Calculated properties

1. RhTeCl in Pmmn: r²SCAN+rVV10 density 6.33 g cm⁻³, ΔE vs. competing phases 56 meV/atom, E$_{coh}$ per atom 3.86 eV/atom, DOS at the Fermi level 0.20 per eV per atom
2. As$_{2}$BaFe$_{2}$ in I4/mmm, #139: DFT (r2SCAN) density 6.15 g cm⁻³, ΔE vs. competing phases -90 meV/atom, E$_{coh}$ per atom 4.11 eV/atom, DOS at the Fermi level 0.09 per eV per atom